First-principles data

ωB97M-V//ωB97X-D3(BJ) gives gaseous CoH(CO)3 (name: tricarbonylhydridocobalt) a Co 3d share of the extra electron's orbital in the relaxed anion of 36 %, a C 2p share of the extra electron's orbital in the relaxed anion of 28 %, a H 1s share of the extra electron's orbital in the relaxed anion of 15 %, a O 2p share of the extra electron's orbital in the relaxed anion of 11 %, a Co 4s share of the extra electron's orbital in the relaxed anion of 5 % and a share of the extra electron's orbital in the relaxed anion that lies outside the free atoms' occupied shells of 5 %. ωB97M-V//ωB97X-D3(BJ) predicts that gaseous Co(PF3)2 (name: bis(trifluorophosphine)cobalt) (remark: a ground state's spin is unsure; spin-contaminated) has a Co 3d share of the extra electron's orbital in the relaxed anion of 92 %, a Co 4s share of the extra electron's orbital in the relaxed anion of 6 % and a root-mean-square radius of the extra electron's orbital in the relaxed anion of 0.9 Å. ωB97M-V//ωB97X-D3(BJ) predicts that gaseous Co(CO)(NO)(CNMe) (name: carbonyl(methyl isocyanide)(nitrosyl)cobalt) (remark: spin-contaminated) has a Co 3d share of the extra electron's orbital in the relaxed anion of 88 %, a Co 4s share of the extra electron's orbital in the relaxed anion of 10 % and a root-mean-square radius of the extra electron's orbital in the relaxed anion of 1.0 Å. ωB97M-V//ωB97X-D3(BJ) gives gaseous CoF(OH) (name: fluoro(hydroxo)cobalt) a Co 3d share of the extra electron's orbital in the relaxed anion of 50 %, a Co 4s share of the extra electron's orbital in the relaxed anion of 46 % and a root-mean-square radius of the extra electron's orbital in the relaxed anion of 1.5 Å. ωB97M-V//ωB97X-D3(BJ) gives gaseous Co(C2Me2)(CO)(NO) (name: (2-butyne)(carbonyl)(nitrosyl)cobalt) (remark: spin-contaminated) a Co 3d share of the extra electron's orbital in the relaxed anion of 47 %, a N 2p share of the extra electron's orbital in the relaxed anion of 27 %, a O 2p share of the extra electron's orbital in the relaxed anion of 13 %, a C 2p share of the extra electron's orbital in the relaxed anion of 6 % and a root-mean-square radius of the extra electron's orbital in the relaxed anion of 1.6 Å. ωB97M-V//ωB97X-D3(BJ) gives gaseous Co(NH2)2 (name: diamidocobalt) a Co 3d share of the extra electron's orbital in the relaxed anion of 54 %, a Co 4s share of the extra electron's orbital in the relaxed anion of 39 % and a root-mean-square radius of the extra electron's orbital in the relaxed anion of 1.6 Å.